DFT results

Q: What does DFT-PBEsol give for P2 Ta1 (space group P6/mmm, no. 191)?
A: The electronic DOS in a window of about ±0.2 eV centered on the Fermi energy is 0.630 states/eV per atom and the average Fermi velocity is 6.537 10⁵ m/s.

Task: estimate the DFT-PBEsol result for KAg2SbSe4 (space group I-42m).
Answer: electronic DOS in a window of about ±0.2 eV centered on the Fermi energy 0.034 states/eV per atom

Q: What does DFT (LDA) give for Zr2MoAu (space group Fm-3m)?
A: The electronic DOS in a window of about ±0.2 eV centered on the Fermi energy is 0.755 states/eV per atom and the average Fermi velocity is 4.398 10⁵ m/s.

Task: estimate the DFT-PBEsol result for La1 N2 Ti1 (space group P4/mmm, no. 123).
Answer: electronic DOS in a window of about ±0.2 eV centered on the Fermi energy 0.504 states/eV per atom, average Fermi velocity 2.715 10⁵ m/s, isotropically averaged Drude plasma energy 3.012 eV, bare in-plane plasma frequency ω_p,ab 2.197 eV, free-carrier plasma energy in the c direction 4.190 eV and ⟨ρλ⟩ (orientational average) 19.43 10⁻¹⁶ Ω m²

Q: What does DFT-HSE06 give for AlSe (space group Fm-3m)?
A: The electronic DOS in a window of about ±0.2 eV centered on the Fermi energy is 0.410 states/eV per atom and the average Fermi velocity is 8.983 10⁵ m/s.

Task: estimate the BLYP result for Ir1 Pt1 Si1 (space group F-43m, no. 216).
Answer: electronic DOS in a window of about ±0.2 eV centered on the Fermi energy 0.345 states/eV per atom and average Fermi velocity 9.356 10⁵ m/s

Q: What does DFT-HSE06 give for La2CdCuSi2 (space group P-6m2)?
A: The electronic DOS in a window of about ±0.2 eV centered on the Fermi energy is 0.562 states/eV per atom.

Q: What does DFT-HSE06 give for Ag3 Au2 Ir1 (space group P4/mmm, no. 123)?
A: The electronic DOS in a window of about ±0.2 eV centered on the Fermi energy is 0.534 states/eV per atom.

Q: What does PBEsol+D3 give for Al2 Bi1 Ga2 P3 (space group P3m1, no. 156)?
A: The electronic DOS in a window of about ±0.2 eV centered on the Fermi energy is 0.147 states/eV per atom.

Q: What does r²SCAN+rVV10 give for Ba1 I1 S6 Tl1 (space group P-6m2, no. 187) (remark: doubtful)?
A: The electronic DOS in a window of about ±0.2 eV centered on the Fermi energy is 0.288 states/eV per atom.

Q: What does optB88-vdW give for Cu1 Ir2 Zn1 (space group P4mm, no. 99) (-1.5% uniaxial strain parallel to [100])?
A: The electronic DOS in a window of about ±0.2 eV centered on the Fermi energy is 0.702 states/eV per atom, the average Fermi velocity is 3.588 10⁵ m/s, the energy difference ΔE with respect to the unstrained lattice is 2.692 meV per atom and the uniaxial stress σ (positive in tension) is -4.396 GPa.

Q: What does r²SCAN+SOC give for C2 Mo1 N2 Nb3 (space group P3m1, no. 156)?
A: The electronic DOS in a window of about ±0.2 eV centered on the Fermi energy is 0.274 states/eV per atom.

Task: estimate the DFT-PBEsol result for Mo7 Ti1 (space group P4/mmm, no. 123).
Answer: electronic DOS in a window of about ±0.2 eV centered on the Fermi energy 0.509 states/eV per atom

Task: estimate the DFT (LDA) result for Hf4PtRh (space group P4/mmm).
Answer: electronic DOS in a window of about ±0.2 eV centered on the Fermi energy 0.702 states/eV per atom

Q: What does PBEsol+SOC give for C1 Ge1 Si1 (space group P3m1, no. 156)?
A: The electronic DOS in a window of about ±0.2 eV centered on the Fermi energy is 0.193 states/eV per atom.

Q: What does r²SCAN+rVV10 give for C4 Mo1 Ti4 W1 (space group Pm, no. 6)?
A: The electronic DOS in a window of about ±0.2 eV centered on the Fermi energy is 0.275 states/eV per atom.

Task: estimate the AM05 result for Al4 Ti1 (space group R-3m, no. 166).
Answer: electronic DOS in a window of about ±0.2 eV centered on the Fermi energy 0.566 states/eV per atom

Task: estimate the DFT (LDA) result for CaRhAl5 (space group P4/mmm).
Answer: electronic DOS in a window of about ±0.2 eV centered on the Fermi energy 0.320 states/eV per atom

Q: What does HSEsol+SOC give for WP2 (space group Cmc21) (-1% biaxial strain in the (100) plane)?
A: The electronic DOS in a window of about ±0.2 eV centered on the Fermi energy is 0.144 states/eV per atom, the energy difference ΔE with respect to the unstrained lattice is 4.460 meV per atom and the average in-plane normal stress (+ tensile, − compressive) is -5.057 GPa.

Task: estimate the DFT-HSE06 result for CdAg5 (space group P4/mmm).
Answer: electronic DOS in a window of about ±0.2 eV centered on the Fermi energy 0.252 states/eV per atom

Q: What does r²SCAN+D3(BJ) give for I2 Ir1 O1 (space group Immm, no. 71)?
A: The electronic DOS in a window of about ±0.2 eV centered on the Fermi energy is 0.559 states/eV per atom and the average Fermi velocity is 4.832 10⁵ m/s.

Task: estimate the optPBE-vdW result for F6 Hg1 Na1 Rb2 (space group Fm-3m, no. 225) (remark: doubtful: the average over energy may be far from the value at the Fermi level itself, and can even change the other way).
Answer: electronic DOS in a window of about ±0.2 eV centered on the Fermi energy 0.847 states/eV per atom

Task: estimate the DFT-PBEsol result for Ti2TaWN2 (space group P4mm).
Answer: electronic DOS in a window of about ±0.2 eV centered on the Fermi energy 0.843 states/eV per atom, Voigt–Reuss–Hill shear modulus 114.0 GPa, Hill Young's modulus E_H 295.0 GPa, c11 437.4 GPa, c12 192.7 GPa and c13 163.8 GPa

Task: estimate the rev-vdW-DF2 result for N2 Zr3 (space group R-3m, no. 166) (-1.2% uniaxial strain parallel to [1-100]).
Answer: electronic DOS in a window of about ±0.2 eV centered on the Fermi energy 0.497 states/eV per atom

Q: What does DFT (LDA) give for As2 Cd1 Pb2 (space group R-3m, no. 166) (same cell size and shape as CdSn2As2)?
A: The electronic DOS in a window of about ±0.2 eV centered on the Fermi energy is 0.248 states/eV per atom.

Q: What does HSE12s give for Ag1 Ni2 Pd1 Sn2 (space group Cmmm, no. 65)?
A: The electronic DOS in a window of about ±0.2 eV centered on the Fermi energy is 0.340 states/eV per atom.

Task: estimate the DFT-PBEsol result for Ag1 Ni7 (space group Fm-3m, no. 225) (remark: doubtful).
Answer: electronic DOS in a window of about ±0.2 eV centered on the Fermi energy 1.518 states/eV per atom

Q: What does DFT-r2SCAN give for Au1 Pd1 Zr4 (space group P4/mmm, no. 123)?
A: The electronic DOS in a window of about ±0.2 eV centered on the Fermi energy is 0.533 states/eV per atom, the isotropically averaged Drude plasma energy is 3.749 eV, the bare in-plane plasma frequency ω_p,ab is 4.056 eV, the free-carrier plasma energy in the c direction is 3.045 eV, the ⟨ρλ⟩ (orientational average) is 17.87 10⁻¹⁶ Ω m² and the basal-plane resistivity scaling figure of merit (ρ_0λ) is 14.68 10⁻¹⁶ Ω m².

Task: estimate the DFT-HSE06 result for Au2 Sn1 Zn1 (space group Fm-3m, no. 225).
Answer: electronic DOS in a window of about ±0.2 eV centered on the Fermi energy 0.386 states/eV per atom and average Fermi velocity 12.49 10⁵ m/s

Task: estimate the DFT-HSE06 result for beta-Sn (space group I4_1/amd, no. 141) (+1% uniaxial strain parallel to [001]).
Answer: electronic DOS in a window of about ±0.2 eV centered on the Fermi energy 0.414 states/eV per atom, average Fermi velocity 14.27 10⁵ m/s, energy difference ΔE with respect to the unstrained lattice 0.614 meV per atom and uniaxial stress σ (positive in tension) 0.828 GPa

Q: What does r²SCAN+SOC give for As1 Ba1 F1 (space group Cmcm, no. 63) (+2% isotropic strain within the (001) plane) (remark: doubtful)?
A: The electronic DOS in a window of about ±0.2 eV centered on the Fermi energy is 0.171 states/eV per atom.

Task: estimate the WC result for La4 Sc1 (space group R-3m, no. 166).
Answer: electronic DOS in a window of about ±0.2 eV centered on the Fermi energy 1.699 states/eV per atom